Computed values

With GGA-PBE, we obtain for a substitutional W impurity at the Hf site in rock-salt hafnium(IV) carbide (1 in 16) a density of states within about 0.4 eV of the Fermi energy of 0.187 states/eV per atom.